Simulation summary

crystal  symmetry  functional  remark  result
zincblende CdTe  -  HSE06 + SOC  -  ni at 900 K 5.9e+15 cm⁻³
monoclinic Ag₂CdSiTe₃S  No. 8  r²SCAN + SOC  The undoped crystal's own electrons and holes change the coefficient by 10 μV/K or more up to 10¹⁹ per cm³ at 900 K, and the second set's often at heavier doping and lower temperature too. Those values hang on the gap, and on giving electrons and holes the same relaxation time. r2SCAN usually makes a gap too narrow. HSE06 gives these bands a gap of 1.13 eV  ni at 600 K 2.1e+16 cm⁻³; ni at 900 K 4.7e+17 cm⁻³